With MACE-MPA-0+D3(BJ) (machine-learned potential), we obtain for In2SeS (No. 160) a volume per atom of 28.7 Å^3/atom. Calculations on the (11-20) surface of Hg3Zn2Se2Te3 (R3m) (6.7 Å film) with PBE yield a mean nearest-neighbour (NN) spacing of 2.626 Å, an extent of the slab's atomic coordinates along the surface normal of 5.132 Å and a shortest interatomic contact of 2.422 Å. With SevenNet-0 (machine-learned potential), we obtain for Cd3F2Br2Cl2 (Fmmm) a polycrystalline shear modulus in the Voigt-Reuss-Hill approximation of 9.39 GPa, a Young's modulus (Voigt–Reuss–Hill average) of 25.32 GPa and a maximum zone-centre phonon frequency ω_max of the modelled cell of 427.9 cm⁻¹. Calculations on the point defect N_O (site 4 of 6) in Mg3GaAlO6 (No. 160) (1 in 24) with r2SCAN (remark: doubtful: it includes the strain energy of another functional's geometry) yield a substitution energy of 4.45 eV. With PBE+D3(BJ), we obtain for a 2D form of 2H-vanadium(IV) sulfide (2 layers) a mean nearest-neighbour (NN) spacing of 2.349 Å, a thickness d from the bottommost to the topmost atom of 8.859 Å and a mean spacing of neighbouring layers of 5.864 Å. With PBEsol, we obtain for the (001) surface of GeSiO4 (P-421m) (16.7 Å film) an ionization potential (IP) of 6.37 eV. Calculations on a (100)-oriented surface of orthorhombic strontium zirconium trioxide (No. 62) (8.8 Å film) with HSE06 yield a CBM depth below vacuum of 1.75 eV. Calculations on the neutral point defect Vac_Sr in SrAl4 (No. 139) (25-atom cell, Sr-rich) with r2SCAN yield a defect formation energy of 2.84 eV.